First-principles data

Crystal  Symmetry  Case  Functional  Result
BaCu2HfTe4  I222  -  PBEsol  lowest Γ-point phonon frequency excluding acoustic modes (imaginary reported as negative) -57.12 cm⁻¹
IrYZn  Cmcm, #63  -  PET-OMAD-S (machine-learned potential)  lowest Γ-point phonon frequency excluding acoustic modes (imaginary reported as negative) 84.80 cm⁻¹
MgO3Zn2  I4/mmm, #139  -  PBEsol  lowest Γ-point phonon frequency excluding acoustic modes (imaginary reported as negative) 124.2 cm⁻¹; lattice thermal conductivity at room temperature, averaged over x, y and z 12.52 W/m-K; phonon thermal conductivity κph in the plane normal to c at room temperature 13.69 W/m-K; isotropic average of the lattice thermal conductivity tensor at room temperature in the absence of isotopic disorder 12.70 W/m-K
CdSnTe4Zn2  I-4, #82  -  HSE06  lowest Γ-point phonon frequency excluding acoustic modes (imaginary reported as negative) 31.87 cm⁻¹
germanium ditelluride  Fdd2, #43  -  r²SCAN  lowest Γ-point phonon frequency excluding acoustic modes (imaginary reported as negative) 14.62 cm⁻¹
Pt3Ru2  R-3m, #166  +2.4% (0001) biaxial strain  PBEsol  lowest Γ-point phonon frequency excluding acoustic modes (imaginary reported as negative) 58.88 cm⁻¹
BrCsF2  R-3m, #166  +1.5% (0001) biaxial strain  r²SCAN  lowest Γ-point phonon frequency excluding acoustic modes (imaginary reported as negative) 65.49 cm⁻¹; direction-averaged optical dielectric constant 2.556; orientationally averaged refractive index in the long-wavelength limit 1.599; birefringence n∥ − n⊥ relative to the optic axis 0.228
KOSbSr2  P4/mmm, #123  -  vdW-DF-C09  lowest Γ-point phonon frequency excluding acoustic modes (imaginary reported as negative) 62.51 cm⁻¹